Simulation summary

Co2NiAgAl4 (Cmmm), (100) surface, 15.1 Å film by BEEF-vdW (remark: doubtful: it includes the strain energy of another functional's geometry) -> surface energy per unit area 1.80 J m⁻²